- Zr₂NiRuSb₂ (I4̄2d, no. 122): r²SCAN refractive index for light polarized perpendicular to the c axis 4.178, n_c 4.184
- Mg₂ZnO₃ (Cmc2₁, no. 36): r²SCAN refractive index n_a (E ∥ a) 1.771, index of refraction for b-polarized light 1.774, n_c 1.797